| Crystal | Space group | Method | Result |
|---|---|---|---|
| C7H3AgN2O2S | P2_1/c, No. 14 | r2SCAN+rVV10 | avg. Bader charge (Ag) 0.68 e; avg. Bader charge (C) 0.27 e; avg. Bader charge (O) -1.24 e; avg. Bader charge (N) -0.57 e; avg. Bader charge (H) 0.11 e; avg. Bader charge (S) 0.72 e |
| Y2CuGaGe2 | Pmm2, No. 25 | DFT-r2SCAN | avg. Bader charge (Y) 1.69 e; avg. Bader charge (Cu) -0.63 e; avg. Bader charge (Ga) -0.58 e; avg. Bader charge (Ge) -1.08 e |
| C6H4N4S | Pbcn, No. 60 | r2SCAN+rVV10 | avg. Bader charge (C) 0.50 e; avg. Bader charge (H) 0.49 e; avg. Bader charge (N) -1.32 e; avg. Bader charge (S) 0.31 e |
| Nb2Rh3Pt3 | Pmmm, No. 47 | DFT-r2SCAN | avg. Bader charge (Nb) 1.62 e; avg. Bader charge (Rh) -0.35 e; avg. Bader charge (Pt) -0.73 e |
| Y6Ge2Se3S | C2/m, No. 12 | DFT-r2SCAN | avg. Bader charge (Y) 1.75 e; avg. Bader charge (Ge) -2.14 e; avg. Bader charge (Se) -1.53 e; avg. Bader charge (S) -1.64 e |
| RbMn(PO4)2 | P-1, No. 2 | r2SCAN+U | avg. Bader charge (Rb) 0.91 e; avg. Bader charge (Mn) 2.14 e; avg. Bader charge (P) 3.87 e; avg. Bader charge (O) -1.35 e |
| KAuP2 | C2/c, No. 15 | DFT-r2SCAN | avg. Bader charge (K) 0.79 e; avg. Bader charge (Au) -0.30 e; avg. Bader charge (P) -0.25 e |
| Ba2Pd2Zn | C2/c, No. 15 | DFT-r2SCAN | avg. Bader charge (Ba) 1.12 e; avg. Bader charge (Pd) -1.01 e; avg. Bader charge (Zn) -0.22 e |